Computed values

ruthenium carbide Ru7C (space group #187) by DFT-r2SCAN → net magnetic moment μ 0.00 μB per atom
VAlSeS3 (space group #11) by r2SCAN+rVV10 (remark: the magnetic order is undecided) → net magnetic moment μ 0.22 μB per atom
Ti5W3In2 (space group P4/mmm) by DFT-r2SCAN → net magnetic moment μ 0.00 μB per atom
calcium lanthanum zirconium selenide CaLa2ZrSe6 (space group #12) by DFT-r2SCAN → net magnetic moment μ 0.00 μB per atom